Calculated properties

andalusite (Al₂SiO₅), Ni_Al defect (6-fold site), 1 in 8 by AM05 => computed energy gap between occupied and unoccupied states 0.901 eV
Hf₄SSe₇ (Pm, No. 6), Nb_Hf defect (site 3 of 4), 1 in 8 by rVV10 => computed energy gap between occupied and unoccupied states 0.000 eV
PbPdTi (F4̄3m, No. 216), Ga_Pb defect, 1 in 8 by DD-r²SCANH => computed energy gap between occupied and unoccupied states 0.000 eV
CaBaAs₂ (P6̄m2, No. 187), Si_As defect, 1 in 16 by r2SCAN (remark: doubtful: the moment doesn't fit the electron count, so bands are partly filled on this k-mesh) => computed energy gap between occupied and unoccupied states 0.000 eV